Calculated properties

According to r2SCAN, the (411) surface of ZrTi4Sn3O16 in Pc has a γ_surf of 1.24 J/m^2.
According to r2SCAN, a (111)-oriented Ca6Pb2ON surface in Fm-3m has an E_vac − E_F of 3.84 eV.
According to r2SCAN, Cu3Cd2Zn in P63/mmc has a mean linear thermal expansion coefficient at 300 K within the full quasi-harmonic approximation (r2SCAN) of 21.3 ppm/K and a fraction of the positive contribution to thermal expansion canceled by modes with negative Grüneisen parameters at 300 K (r2SCAN) of 0.00 %.
According to r2SCAN+rVV10, Ta4N5 in I4/m has a volume per atom of 11.1 Å^3/atom.